First-principles data

Task: estimate the r2SCAN+rVV10 result for monoclinic CdSn2As2 in #7.
Answer: magnetic moment 0.00 μB/atom

Q: What does r2SCAN+rVV10 give for cubic Cs3SmSb2 in #215?
A: The volume is 55.0 Å3/atom.

Task: estimate the r²SCAN result for rhombohedral NaSrOsTcO6 in #146.
Answer: E_form -1.93 eV per atom

Q: What does r²SCAN give for tetragonal FeAl2B2 in #127 (remark: the magnetic order is undecided)?
A: The maximum local magnetic moment is 0.73 μ_B, the magnetisation μ_0M is 0.00 T, the absolute spin polarisation at the Fermi level is 0.00 % and the min(E_non-FM) − E_FM is -4 meV per magnetic atom.

Task: estimate the r2SCAN+rVV10 result for a monoclinic TlSbSeS(001) slab in #11.
Answer: E_vac − E_VBM 4.22 eV

Q: What does r2SCAN+U give for orthorhombic NiSiO4 in #63?
A: The E_form is -1.64 eV per atom.

Q: What does PBEsol+DMFT at 600 K, paramagnetic give for hexagonal technetium trioxide in #191?
A: The DMFT mass enhancement is 1.25, the electronic specific heat coefficient γ per formula unit from dynamical mean-field theory is 10.9 mJ/(mol K²), the max. local √⟨m_z²⟩ (DMFT) is 1.69 μ_B, the largest long-time local moment (z component, paramagnetic DMFT) is 0.27 μ_B and the paramagnetic DMFT band gap is 0.0 eV.

Q: What does r²SCAN give for triclinic Ga2NbO5 in #2?
A: The ρ_calc is 6.02 g/cm3, the E_hull (compound itself excluded from the hull) is 38 meV per atom, the energy of cohesion is 5.62 eV per atom and the D(E_F) is 0.14 per eV per atom.

Task: estimate the r2SCAN+rVV10 result for tetragonal LaYTe4 in #99 (no spin).
Answer: calculated energy band gap 0.00 eV

Q: What does r²SCAN give for triclinic yttrium zirconate in #2?
A: The ρ_calc is 5.42 g/cm3, the E_hull (compound itself excluded from the hull) is 47 meV per atom and the energy of cohesion is 7.38 eV per atom.

Q: What does r2SCAN+rVV10 give for orthorhombic ScP3N6 in #29 (no spin)?
A: The ρ_calc is 3.17 g/cm3 and the energy of cohesion is 5.35 eV per atom.

Task: estimate the r²SCAN result for Sr5GeAs2 in C2/c (no spin).
Answer: volume 33.5 Å3/atom

Q: What does r²SCAN give for tetragonal SrMn2GaGe in #107?
A: The volume is 20.6 Å3/atom.

Q: What does r²SCAN give for monoclinic Y4MnFe2GaO12 in #14?
A: The maximum altermagnetic spin splitting is 0.20 eV, the average altermagnetic spin splitting is 0.036 eV and the stabilization energy of the best altermagnetic state over the best non-altermagnetic state is 3.5 meV per magnetic atom.

Q: What does r²SCAN give for Ti2Nb3C in C2?
A: The E_form is -0.36 eV per atom.

Q: What does r²SCAN give for monoclinic SrCuScF6 in #4?
A: The ρ_calc is 4.19 g/cm3, the E_hull (compound itself excluded from the hull) is 100 meV per atom and the energy of cohesion is 5.19 eV per atom.

Task: estimate the r²SCAN result for tetragonal BaHgICl in #129.
Answer: ρ_calc 5.39 g/cm3, E_hull (compound itself excluded from the hull) 99 meV per atom and energy of cohesion 3.09 eV per atom

Task: estimate the r²SCAN result for MnPd4Pt4 in I4/mmm.
Answer: bulk modulus K 207 GPa

Q: What does r²SCAN give for Li2IrSe6 in P21/m (no spin)?
A: The E_form is -0.58 eV per atom.

Task: estimate the r2SCAN+U result for Na3Li3Cu5F21 in P321.
Answer: ρ_calc 3.34 g/cm3 and E_hull (compound itself excluded from the hull) 20 meV per atom

Task: estimate the r2SCAN+rVV10 result for monoclinic Cs7KTl4Mn4Br12Cl12 in #5.
Answer: ρ_calc 4.40 g/cm3, E_hull (compound itself excluded from the hull) 53 meV per atom and energy of cohesion 3.19 eV per atom

Q: What does r2SCAN+U give for Al2Ti3O5 in P1?
A: The volume is 10.1 Å3/atom.

Experimentally, WB (phase not stated) has a density of 16 g/cm³ (tetragonal). Experimentally, WB (tetragonal, I41/amd) has a cohesive energy of 7.73 eV per atom (atomization energy from thermochemical data at 298 K).
Task: estimate the r²SCAN result for tetragonal tungsten monoboride in #141.
Answer: ρ_calc 11.10 g/cm3, E_hull (compound itself excluded from the hull) 1214 meV per atom, energy of cohesion 6.24 eV per atom and D(E_F) 0.47 per eV per atom

Task: estimate the r2SCAN+rVV10 result for monoclinic GaGe in #12 (no spin).
Answer: calculated energy band gap 0.00 eV